Calculated properties

HCHO on CH2CHCH2/Ir(111) at a precoverage of 2.9 CH2CHCH2/nm² (lateral cell area: 1.03 nm²) was studied in rev-vdW-DF2 (remark: this method missed its lab check on clean surfaces), where its adsorption energy (negative if bound) equals -1.05 eV.
HI on CO/Rh(111) at a precoverage of 9.9 CO/nm² (lateral cell area: 1.01 nm²) was studied in rev-vdW-DF2 (remark: this method missed its lab check on clean surfaces; the layer rearranges into a higher form than its reference, and a lower one may exist), where its adsorption energy (negative if bound) equals -0.56 eV.
dicobalt hexacarbonyl tert-butylacetylene adsorbed on Si(100)-(2×1), with one F on each dimer atom (coverage 0.42 per nm², intact) was studied in r2SCAN+rVV10 (remark: not checked against measurements), where its adsorption energy (negative if bound) equals -0.85 eV.
Si0.5Ge0.5(100) with OH on each dimer's Si and H on its Ge, on alternate sides of the row, with adsorbed BF3 (molecularly adsorbed at 0.82 per nm²) was studied in rev-vdW-DF2//r2SCAN+rVV10 (remark: not checked against measurements; one random arrangement of the alloy), where its adsorption energy (negative if bound) equals -0.73 eV.
N2H4 on C6H6/Mo(110) at a precoverage of 1.1 C6H6/nm² (lateral cell area: 1.75 nm²) was studied in RPBE//rev-vdW-DF2 (remark: the same calculation in rev-vdW-DF2 missed its lab check on clean surfaces), where its adsorption energy (negative if bound) equals -0.63 eV.
SiH3CH3 adsorbed on Co/Si-terminated CoSi(100) precovered with 13.7 Si per nm² (1.17 nm² cell) was studied in RPBE//rev-vdW-DF2 (remark: the same calculation in rev-vdW-DF2 missed its lab check on clean surfaces), where its adsorption energy (negative if bound) equals 0.19 eV.
Within ωB97M-V//r2SCAN+rVV10, ClF3 adsorbed on GaN(0001) with OH on 3/4 of the top Ga atoms and H2O on the remaining 1/4 (molecularly adsorbed at 0.95 per nm²) (remark: not checked against measurements; the slab has an unscreened polarization field; the surface is metastable, as it has a lower form; at best metastable, as a reacted form is lower in r2SCAN+rVV10) is found to have an adsorption energy (negative if bound) of -0.57 eV.
Within RPBE//rev-vdW-DF2, SiCl4 adsorbed on CsCl-type RuSi(110), Ru/Si termination, Si precoverage 14.4 nm⁻² (lateral cell area: 0.97 nm²) (remark: the same calculation in rev-vdW-DF2 missed its lab check on clean surfaces) is found to have an adsorption energy (negative if bound) of 0.23 eV and a change in adsorption energy from the clean surface (positive if weaker) of -0.18 eV.
ZnEt2 adsorbed on diamond(111), with one H on each top C atom (molecularly adsorbed at 1.14 per nm²) was studied in HSE06-D3//r2SCAN+rVV10 (remark: not checked against measurements), where its adsorption energy (negative if bound) equals -0.53 eV.
Within ωB97M-V//r2SCAN+rVV10, CHF3/chlorinated m-HfO2(-111) with 2.3 terminal + 6.9 bridging Cl nm⁻² (molecularly adsorbed at 0.76 per nm²) (remark: not checked against measurements) is found to have an adsorption energy (negative if bound) of -0.27 eV.
Within rev-vdW-DF2, CH3CH2OH adsorbed on Ru(0001) precovered with 5.9 Cl per nm² (1.02 nm² cell) (remark: this method missed its lab check on clean surfaces) is found to have an adsorption energy (negative if bound) of -0.98 eV and a change in adsorption energy from the clean surface (positive if weaker) of -0.14 eV.
NiCl2 adsorbed on Ni-terminated δ-Ni2Si(100) (axes b < a < c) precovered with 22.9 Ni per nm² (lateral cell area: 1.05 nm²) was studied in RPBE//rev-vdW-DF2 (remark: the same calculation in rev-vdW-DF2 missed its lab check on clean surfaces; a bond is so stretched that an adsorbate may be little more than its pieces; an adsorbed state may be short-lived; it may split as it lands), where its adsorption energy (negative if bound) equals -2.91 eV and its change in adsorption energy from the clean surface (positive if weaker) equals -0.17 eV.
Within RPBE-D3//r2SCAN+rVV10, SiH2(NEt2)2 adsorbed on chlorinated rutile TiO2(110), with 2.6 terminal Cl and 2.6 bridging Cl per nm² (molecularly adsorbed at 0.44 per nm²) (remark: not checked against measurements; the gap nearly closes, so it's sensitive to the cell and method; depends on the slab's thickness; at best metastable, as a reacted form is lower in r2SCAN+rVV10) is found to have an adsorption energy (negative if bound) of -1.17 eV.
MgCp2 adsorbed on bare wurtzite ZnO(10-10) (molecularly adsorbed at 0.75 per nm²) was studied in RPBE-D3//r2SCAN+rVV10 (remark: not checked against measurements; partly dissociated, with a bond stretched by over 18%), where its adsorption energy (negative if bound) equals -3.17 eV.
EtSH adsorbed on β-Si3N4(10-10) with 4.5 NH2 and 4.5 NH per nm² (molecularly adsorbed at 0.76 per nm²) was studied in r2SCAN+rVV10 (remark: not checked against measurements), where its adsorption energy (negative if bound) equals -0.59 eV.
SiH3CH3/Mo5Si3(110) (Si-terminated) was studied in rev-vdW-DF2 (remark: this method missed its lab check; some starts fell apart, so it may be short-lived), where its adsorption energy (negative if bound) equals -1.25 eV and its formation energy (against CH4(g), SiH4(g) and H2(g)) equals -1.01 eV.
Within r2SCAN+rVV10//rev-vdW-DF2, atomic F adsorbed on Al-terminated γ-TiAl(110) precovered with 17.5 Al per nm² (lateral cell area: 1.37 nm²) (remark: the same calculation in rev-vdW-DF2 missed its lab check on clean surfaces; the slab's lower magnetic state isn't used) is found to have an adsorption energy (negative if bound) of -5.53 eV and a change in adsorption energy from the clean surface (positive if weaker) of -0.36 eV.